DFT results

LAK run on Zr2Ti2NbN5 (space group Immm, No. 71) finished: density of states within about 0.2 eV of the Fermi energy = 0.416 states/eV per atom
WC run on D023 HfAl3 finished: density of states within about 0.2 eV of the Fermi energy = 0.289 states/eV per atom
r²SCAN run on Pb5C3Ge2 (space group R3m, No. 160) finished: density of states within about 0.2 eV of the Fermi energy = 0.230 states/eV per atom
GGA-PBEsol run on In3GaTe3Se (space group Immm, No. 71), +2.4% uniaxial strain along [100], other dimensions held finished: density of states within about 0.2 eV of the Fermi energy = 0.410 states/eV per atom, uniaxial stress σ (positive in tension) = 2.147 GPa